NbPt2 in Immm, Na substituting for Nb, 1 in 9 / PET-MAD-S 1.6 (machine-learned potential) / ΔE_sub: 2.50 eV
nickel disilicide in I4/mmm, neutral vacancy on the Ni sublattice, -0.75% biaxial (001) strain, 24-atom supercell, Ni-rich conditions / DFT-LDA (remark: doubtful: it includes the strain energy of another functional's geometry) / formation energy: 2.57 eV
HgZn₄S₂Te₃ in Cm, Au substitutional on Zn (site 1 of 4), 1 out of 12 / HSE / calculated widest gap in the density of states around E_F: 0.911 eV / calculated highest occupied to lowest unoccupied eigenvalue gap: 0.000 eV
MgBi2Te4 in R-3m / DSH / calculated widest gap in the density of states around E_F: 1.116 eV / calculated highest occupied to lowest unoccupied eigenvalue gap: 1.116 eV